Calculated properties

| Crystal | Space group | Case | Functional | Calculated band gap [eV] |
|---|---|---|---|---|
| Ba3Mg2Sc2As2O5 | I4/mmm | - | r2SCAN | 1.89 |
| potassium lithium thorium telluride (K2Li6ThTe6) | R-3 | - | r2SCAN+rVV10 | 2.59 |
| lithium copper molybdenum oxide (Li11CuMo6O24) | P1 | - | DD-r2SCANH with spin-orbit coupling | 5.28 |
| GeHg4Mg11Te16 | C222 | start: r²SCAN | GW (G₀W₀@r2SCAN) | 1.07 |